Cl4Fr5H2Rb (Cm, no. 8), two solute atoms near each other by PET-MAD-S 1.6 (machine-learned potential) → energy of the pair relative to the two isolated defects 0.031 eV
ordered Mg0.125Cd0.875Se0.5Te0.5 (P3m1, no. 156), distant pair by GGA-PBEsol (remark: doubtful: the cells may differ in a second way, such as a distortion that only some of them made, so their differences needn't come from the stated change) → energy of the pair relative to the two isolated defects -0.242 eV
BGe10Sn (P1, no. 1), distant pair by GGA-PBEsol (remark: doubtful) → energy of the pair relative to the two isolated defects 0.112 eV
titanium aluminum germanide (Ti8Al7Ge) (Imma, no. 74), distant pair by r2SCAN+SOC (remark: doubtful: it includes the strain energy of another functional's geometry) → energy of the pair relative to the two isolated defects 0.050 eV
Ag4ClHg2S5Se2Sn2 (P1, no. 1), intermediate pair configuration by GGA-PBEsol (remark: doubtful) → energy of the pair relative to the two isolated defects -0.538 eV
Al4O11SSc4 (P1, no. 1), two solute atoms near each other by CHGNet 0.3.0 (machine-learned potential) → energy of the pair relative to the two isolated defects -0.361 eV
Rh-Sc-Sn compound Rh4ScSn7 (Imma, no. 74), intermediate pair configuration by optPBE-vdW (remark: doubtful: it includes the strain energy of another functional's geometry) → energy of the pair relative to the two isolated defects 0.210 eV
ordered Cu2ZnSnSe0.5S3.5 (P1, no. 1), two solute atoms near each other by r²SCAN (remark: doubtful: the reference from which the result counts may be unsound) → energy of the pair relative to the two isolated defects -0.022 eV
Ag2BC11F10 (Cm, no. 8), two solute atoms near each other by HSE06+D3(BJ) (remark: doubtful: it includes the strain energy of another functional's geometry) → energy of the pair relative to the two isolated defects -2.155 eV
yttrium indium phosphide (YIn7P8) (P4/mmm, no. 123), distant pair by r2SCAN+SOC (remark: doubtful) → energy of the pair relative to the two isolated defects -0.012 eV
Be2Cu4PS7Sn2 (Ima2, no. 46), intermediate pair configuration by TM (remark: doubtful: it includes the strain energy of another functional's geometry) → energy of the pair relative to the two isolated defects -0.142 eV
ordered Cs2TlRhBr0.5Cl5.5 (Pm, no. 6), two solute atoms near each other by r2SCAN+SOC (remark: doubtful: it includes the strain energy of another functional's geometry) → energy of the pair relative to the two isolated defects -0.004 eV
Mg-Sn-In compound Mg19Sn2In3 (P1, no. 1), distant pair by GGA-PBEsol (remark: doubtful) → energy of the pair relative to the two isolated defects -0.103 eV
Fe-Ir compound Fe25Ir2 (I4/mmm, no. 139), intermediate pair configuration by PET-OMat-S (machine-learned potential) → energy of the pair relative to the two isolated defects -0.054 eV
Cl7K4Rb2SeTl2 (C2/m, no. 12), two solute atoms near each other by MACE-MPA-0 (machine-learned potential) → energy of the pair relative to the two isolated defects 0.527 eV
strontium gallium aluminum silicide (Sr2Ga6Al7Si) (P1, no. 1), intermediate pair configuration by HSE12s (remark: doubtful: it includes the strain energy of another functional's geometry) → energy of the pair relative to the two isolated defects -0.093 eV
Ta-Cd-Rh compound Ta4CdRh11 (Ama2, no. 40), distant pair by GGA-PBEsol (remark: doubtful) → energy of the pair relative to the two isolated defects 0.051 eV
Hf-Pt-Al-Ni compound Hf2Pt8AlNi5 (C2/m, no. 12), two solute atoms near each other by GGA-PBEsol (remark: doubtful: the cells may differ in a second way, such as a distortion that only some of them made, so their differences needn't come from the stated change) → energy of the pair relative to the two isolated defects 0.079 eV
La6Sc3CoPt5 (Pm), middle pair by r2SCAN+SOC (remark: doubtful: it includes the strain energy of another functional's geometry) → energy of the pair relative to the two isolated defects -0.039 eV
As2Ga5P2Sb2Sn (P1, no. 1), two solute atoms near each other by r2SCAN+rVV10+SOC (remark: doubtful: it includes the strain energy of another functional's geometry) → energy of the pair relative to the two isolated defects -0.262 eV
HHf3O8Sr3 (I4, no. 79), distant pair by r²SCAN (remark: doubtful: the cell's symmetry or starting geometry may have kept it from a lower structure) → energy of the pair relative to the two isolated defects -0.278 eV
Hf2N7OTaZr5 (P1, no. 1), intermediate pair configuration by GGA-PBEsol (remark: doubtful: the reference from which the result counts may be unsound) → energy of the pair relative to the two isolated defects 0.162 eV
ordered In1.5Ga4.5Al6GeAs11 (Cm, no. 8), distant pair by GGA-PBEsol (remark: doubtful: the reference from which the result counts may be unsound) → energy of the pair relative to the two isolated defects -0.530 eV
GeSe11Ta6 (P-62m, no. 189), two solute atoms near each other by MACE-MPA-0 (machine-learned potential) (remark: doubtful: it includes the strain energy of another functional's geometry) → energy of the pair relative to the two isolated defects -1.128 eV